[HISS] Si2GeP4 (space group Imma): volume = 17.3 Å³/atom